* the aqueous equilibrium [Ge(OH)5]⁻ + C4H6O5 ⇌ [Ge(C4H4O5)(OH)3]⁻ + 2 H2O, ligand, in any protonation state: L-malate: PBE0-D3(BJ)/SMD//B3LYP-D4 with 12 explicit outer waters (remark: not checked against measurements, and ωB97M-V/SMD's mean absolute error on binding constants is 2.5 log units) log10 of the equilibrium constant at 25 °C 8.6
* aqueous-phase complexation reaction Zr(C$_{5}$H$_{7}$O$_{2}$)(OH)$_{3}$(H$_{2}$O) + C$_{5}$H$_{8}$O$_{2}$ ⇌ Zr(C$_{5}$H$_{7}$O$_{2}$)$_{2}$(OH)$_{2}$ + 2 H$_{2}$O, ligand, in any protonation state: acetylacetonate: ωB97M-V/C-PCM//B3LYP-D4 with no outer waters (remark: not checked against measurements, and ωB97M-V/SMD's mean absolute error on binding constants is 9.3 log units) log10 of the equilibrium constant at 25 °C 6.2
* formation of [Sn(C$_{6}$H$_{5}$O$_{7}$)(OH)$_{3}$]²⁻ and 3 H$_{2}$O from [Sn(OH)$_{6}$]²⁻ and C$_{6}$H$_{8}$O$_{7}$ in aqueous solution, ligand, in any protonation state: citrate: ωB97M-V/SMD//B3LYP-D4 with no outer waters (remark: not checked against measurements, and ωB97M-V/SMD's mean absolute error on binding constants is 9.3 log units) log10 of the equilibrium constant at 25 °C 25.4, standard Gibbs energy of reaction at 25 °C -145.1 kJ/mol
* aqueous-phase complexation reaction Hf(OH)$_{4}$(H$_{2}$O)$_{2}$ + C$_{7}$H$_{5}$NO$_{4}$ ⇌ Hf(C$_{7}$H$_{3}$NO$_{4}$)(OH)$_{2}$(H$_{2}$O)$_{2}$ + 2 H$_{2}$O, ligand, in any protonation state: dipicolinate: PBE0-D3(BJ)/SMD//B3LYP-D4 with no outer waters (remark: not checked against measurements, and ωB97M-V/SMD's mean absolute error on binding constants is 9.3 log units) log10 of the equilibrium constant at 25 °C 18.8
* aqueous-phase complexation reaction TaO(OH)$_{3}$(H$_{2}$O)$_{2}$ + C$_{6}$H$_{9}$N$_{3}$O$_{2}$ ⇌ TaO(C$_{6}$H$_{8}$N$_{3}$O$_{2}$)(OH)$_{2}$ + 3 H$_{2}$O, ligand, in any protonation state: L-histidinate: LC-ωPBE-D3(BJ)/SMD//B3LYP-D4 with no outer waters (remark: not checked against measurements, and ωB97M-V/SMD's mean absolute error on binding constants is 9.3 log units) log10 of the equilibrium constant at 25 °C 12.1
* aqueous equilibrium [Ge(OH)$_{5}$]⁻ + C$_{2}$H$_{5}$NO$_{2}$ ⇌ [Ge(C$_{2}$H$_{3}$NO$_{2}$)(OH)$_{3}$]⁻ + 2 H$_{2}$O, ligand, in any protonation state: acetohydroxamate: LC-ωPBE-D3(BJ)/SMD//B3LYP-D4 with no outer waters (remark: not checked against measurements, and ωB97M-V/SMD's mean absolute error on binding constants is 9.3 log units) log10 of the equilibrium constant at 25 °C 5.6
* the aqueous equilibrium [TiO(OH)4]²⁻ + C6H5NO2 ⇌ [TiO(C6H4NO2)(OH)3]²⁻ + H2O, ligand, in any protonation state: picolinate: PBE0-D3(BJ)/SMD//B3LYP-D4 with 12 explicit outer waters (remark: not checked against measurements, and ωB97M-V/SMD's mean absolute error on binding constants is 2.5 log units) log10 of the equilibrium constant at 25 °C 6.0
* complexation of aqueous [NbO(C$_{2}$H$_{4}$NO$_{2}$)(OH)$_{2}$(H$_{2}$O)] by C$_{2}$H$_{5}$NO$_{2}$ to form [NbO(C$_{2}$H$_{4}$NO$_{2}$)(C$_{2}$H$_{5}$NO$_{2}$)(OH)$_{2}$] with loss of H$_{2}$O, ligand, in any protonation state: glycinate: DLPNO-CCSD(T)/CBS//B3LYP-D4 plus ωB97M-V/SMD solvation with no outer waters (remark: not checked against measurements, and ωB97M-V/SMD's mean absolute error on binding constants is 9.3 log units) log10 of the equilibrium constant at 25 °C 1.4